Computed values

Compound	Case	Theory	Remark	Result
MoF6* dissociation to MoF5* + F* on NH/Mo(110) with 10.7 NH species/nm²	1.12 nm² cell	optB88-vdW//rev-vdW-DF2	the same calculation in rev-vdW-DF2 missed its lab check on clean surfaces' barriers; DFT didn't follow the whole path; the clean surface's value is doubtful; it binds differently on the clean surface	ΔETS relative to the clean surface (gas-phase reference for both) 0.29 eV
one In atom filling a monovacancy 1.8 Å beneath the Ir(100) surface	-	rev-vdW-DF2	the real surface reconstructs, unlike this one	height of In relative to the top atomic plane of the clean surface -1.84 Å; off-site displacement of In 0.01 Å; shortest d(In–Ir) 2.73 Å; QTAIM charge of In 0.94 e; maximum displacement of the host atoms 0.07 Å
N(CH3)3(ads) → CH3N(CH2)CH3(ads) + H(ads) on Al-terminated γ-TiAl(110)	-	optB88-vdW//rev-vdW-DF2	the same calculation in rev-vdW-DF2 missed its lab check	activation energy (Ea) relative to the adsorbed reactant state 1.64 eV; transition-state energy referenced to the vapour-phase reactant 0.52 eV
amorphous Ta2O5 surface with an OH density of 4.7 nm⁻²	dichlorobis(cyclopentadienyl)hafnium adsorbed, 1.27 nm² cell, gas at 10 Pa	transition-state theory on ωB97M-V//r2SCAN+rVV10	not checked against measurements; one patch of a glass that a learned potential made; the slab has a lower form	log₁₀ of the equilibrium fractional surface coverage of the undissociated molecule at 250 °C, reactions excluded -0.2
La-substituted m-phase Hf0.5Zr0.5O2 (P21/c) with a La cation fraction of 6.25% and a compensating O-vacancy fraction of 1.56%	clamped to the polar phase's (001) plane at -1% biaxial strain, in its own lowest orientation, one quasi-random Hf15Zr15La2O63 cell	r2SCAN	not checked against measurements	theoretical Eg (counting any defect levels) 4.06 eV
Ba-doped polar orthorhombic Hf0.5Zr0.5O2 (Pca2₁) with Ba on 6.25% of cation sites and charge-compensating vacancies on 3.12% of O sites	stress-free, one quasi-random Hf15Zr15Ba2O62 cell, lowest unconstrained path found for polarization reversal in 32 formula units	HSE06 on r2SCAN+rVV10 geometries	-	theoretical Eg (at the transition state) 5.46 eV
aqueous Si(OCH3)2(CH=CH2)-OCH3	before any attack on the bond shown by the dash	B3LYP-D4/C-PCM	-	Si–O(leaving group) distance 1.643 Å
In-substituted m-phase ZrO2 (P21/c) with an In cation fraction of 6.25% and a compensating O-vacancy fraction of 1.56%	clamped to the polar phase's (111) plane at +2% biaxial strain, in its own lowest orientation, one quasi-random Zr30In2O63 cell	LDA	not checked against measurements	mean strain-clamped static permittivity, electronic plus ionic 20.5; static κ normal to the film at fixed strain, with the long axis about 55° and the 2-fold axis about 55° off the film normal and the normal in the obtuse angle 20.9; direction-averaged optical permittivity 5.41; lowest principal static dielectric constant at constant strain 17.8; intermediate principal static dielectric constant at constant strain 21.3; maximum principal value of the clamped static dielectric tensor (constant strain) 22.4
the gas-phase reaction V(NtBu)H3 → V(NtBu)H2 + H	-	a collision-limit estimate on CCSD(T)//PBE0-D3(BJ)	not checked against measurements	upper-limit estimate of log10(k∞ / s⁻¹) at T = 200 °C -9.1; upper-limit estimate of log10(k∞ / s⁻¹) at T = 300 °C -4.5; upper-limit estimate of log10(k∞ / s⁻¹) at T = 400 °C -1.2
zircon-type hafnium orthosilicate	vacant O site (VO), charge +1, spin 1/2, about Cs symmetry, nucleus: Hf with 8 O at 2.09 to 2.27 Å, 3.65 Å from the atom with the most spin	HSE06	this charge is never the stable one; the isotropic part lacks core polarization	isotropic component of the ¹⁷⁷Hf hyperfine tensor 23.4 MHz; ¹⁷⁷Hf anisotropic hyperfine parameter b (A∥ = a + 2b) 1.95 MHz
AlMe2Cl adsorbed on bare 4H-SiC(11-20)	coverage 0.93 per nm², intact	r2SCAN+rVV10	-	surface deformation energy 0.70 eV; molecular deformation energy on adsorption 2.30 eV; E_int between the deformed adsorbate and surface -6.44 eV; adsorption energy contribution from nonlocal vdW correlation -0.45 eV
reaction NbCp(CO)4* → Nb(CO)4* + (Cp)* on Si-terminated NbSi2(10-12)	-	r2SCAN+rVV10//rev-vdW-DF2	this method puts whole depositions too far uphill; the surface itself rearranges	energy of reaction with all species adsorbed separately -0.63 eV
InGaZnO4 (amorphous)	reaction Ga-O + H2 → Ga-H + H-O of one molecule with one Ga-O bond, at one 2.01 Å bond picked as typical, with the attacked Ga bonded to 5 O, and the leaving O to 2 Ga and 2 Zn at angles of 89°, 106° and 126° to the bond, in the product	r2SCAN+rVV10	a learned potential made the glass; other bonds change too; reducing the cations instead may be far more favourable	QTAIM charge of the attacked Ga center 1.78 e; atoms-in-molecules (AIM) net charge of the leaving oxygen -1.27 e; net atomic charge of the molecule's attacking H from Bader analysis -0.43 e; atoms-in-molecules (AIM) net charge of the transferred hydrogen 0.55 e
three-step thermal Ru ALD (Ru(acac)3 → O3 → H2) on Ru(10-15)	doses: 10 Pa for 2 s then 100 Pa for 10 s then 100 Pa for 10 s, with 5 s purges, acac: acetylacetonate	a mean-field microkinetic model on r2SCAN+rVV10//rev-vdW-DF2 (worse than guessing on published processes)	this model missed its lab check; every site acts as a step edge in the model; the precursor already loosens a ligand as it lands; the model has no sink for the precursor's carbon, so any that stays limits growth; self-limited growth; not yet steady	net Ru gain per ALD cycle at a substrate temperature of 100 °C 0.19 atoms/nm²
o-HfO2 (Pca2₁, polar)	(011) film at 0% biaxial strain, uniform polarization reversal with the polar and spacer layers swapping roles	r2SCAN+rVV10	this method missed its lab check; real films switch at far lower fields	intrinsic coercive field from the maximum slope of the switching path, forward 19.3 MV/cm; intrinsic Ec from the steepest slope of the path (backward) 19.4 MV/cm
amorphous In-Ga-O with In:Ga = 1:2	O atom (neighbours Ga at 1.82 Å (which has 4 O), In at 2.13 Å (5 O), In at 2.15 Å (6 O)), defect-free, quenched sample 2	HSE06 ΔSCF on r2SCAN geometries	not checked against measurements; a learned potential made the glass	O 1s binding energy relative to the average for oxygen in the defect-free film -0.17 eV
gaseous Al(mmp)3	mmp: 1-methoxy-2-methyl-2-propoxo	PBE0-D3(BJ)	-	magnitude of the dipole moment 2.15 D; HOMO level -6.68 eV; theoretical ΔE_HOMO-LUMO 6.43 eV; E_ZPVE 1261.9 kJ/mol; standard molar entropy at 298 K 733 J/(mol K); strongest infrared absorption peak, harmonic wavenumber 3044 1/cm
hydrogenated amorphous silicon carbide (SiC:H) with 42% H (modelled as Si40C44H60)	one He atom, at one cell's bottleneck, in a ring of 12 Si and 12 C atoms, centred 1.6 Å from the nearest atom of the undisturbed glass, closest contact He to H 1.82 Å	r2SCAN+rVV10	the glass is a bond-switching model	length of the jump through the saddle point 4.5 Å; max net atomic shift over the hop (glass atoms only) 0.2 Å; energy barrier for that single jump from its higher-energy side at coarser settings 0.47 eV; hopping barrier for that one jump from its deeper minimum, using coarser settings 0.60 eV
MoI* dissociation into Mo* and I* on the Si-terminated (10-11) surface of hexagonal MoSi2	-	harmonic transition-state theory on optB88-vdW//rev-vdW-DF2	the same calculation in rev-vdW-DF2 missed its lab check on barriers; the surface itself rearranges; the saddle is mainly another motion than the bond's breaking	log10 of the forward rate constant in s⁻¹ at 200 °C 1.1; log10 of the forward rate constant in s⁻¹ at 300 °C 3.1; log10 of the forward rate constant in s⁻¹ at 400 °C 4.5; log10(k_rev/s⁻¹) at 300 °C, per site at unit coverages 8.3
CF3 on an initially clean (010) face of NiSi, orthorhombic Pnma cell, shortest axis b	coverage 0.89 per nm², intact	r2SCAN+rVV10	the thin slab distorts; the surface is metastable, as it has a lower form; at best metastable, as a reacted form is lower in r2SCAN+rVV10	shortest C(adsorbate)-Si(surface) bond length 1.96 Å; largest change in carbon-fluorine bond length on adsorption 0.039 Å
O_i defect in amorphous In-Zn oxide, cation ratio In:Zn = 1:3	at a site where it rests at charge 0 as a peroxide ion, with O bonded to Zn at 2.08 Å, In at 2.27 Å, and O bonded to Zn at 2.02 Å, Zn at 2.02 Å, Zn at 2.05 Å	HISS	a learned potential made the glass; not checked against measurements, and a related check on crystals missed; a single hole may be bound too weakly; one site in one model; includes a lasting rearrangement of the glass	trap depth Ec − Et (0/-1) 0.26 eV; trap depth Ec − Et (-1/-2) 1.70 eV; trap level Et − Ev (0/-1) 2.55 eV; trap level Et − Ev (-1/-2) 1.11 eV
H atom adsorbed on the clean Cu(110) surface	coverage 0.93 per nm²	rev-vdW-DF2	the same calculation in r2SCAN+rVV10 missed its lab check	adsorption energy, defined as E(adsorbate/surface) − E(surface) − E(free adsorbate) -2.59 eV; E_ads (vs. ½ H2) -0.16 eV
H-covered Si0.5Ge0.5(100) surface (2×1, 1 H on each dimer atom)	etch step (*GeH)(*Si)2SiH + H2O(g) → (*Si)2SiH(OH) + *GeH2 (H2O breaking the Si-Ge dimer bond), at the Si that starts bonded to H at 1.49, Si at 2.35, Si at 2.36 and Ge at 2.46 Å, whose 2.46 Å bond breaks, 1.22 nm² cell	r2SCAN+rVV10	one random arrangement of the alloy	ZPE correction to the activation energy from the adsorbed state 0.01 eV; ZPE correction to ETS (referenced to the separated reactants) 0.05 eV; ZPE correction to the reactant adsorption energy 0.04 eV; zero-point vibrational energy (ZPVE) contribution to the reaction energy from isolated reactants to product -0.01 eV
the gas-phase dissociation SiOClBr⁺ → SiOCl + Br⁺	-	ωB97M-V//ωB97X-D3(BJ)	not checked against measurements	reaction energy for dissociation at 0 K 4.81 eV